{"formula": "TaCu6Al5", "sg": "Cmmm", "case": "+1.6% biaxial strain in the (001) plane", "xc": "r²SCAN+SOC", "volume per atom [A^3/atom]": 13.4}
{"formula": "RbLiCuAs", "sg": "P2_1/m", "case": "+3% (001) biaxial strain", "xc": "HSE06", "volume per atom [A^3/atom]": 26.8}
{"formula": "TiCr2RuC2", "sg": "P6_3/mmc", "xc": "HSE06", "remark": "doubtful: the cells may be in different spin or electronic states, so their differences needn't come from the stated change", "volume per atom [A^3/atom]": 10.2}
{"formula": "CIN", "sg": "R3m", "xc": "rVV10", "volume per atom [A^3/atom]": 24.8}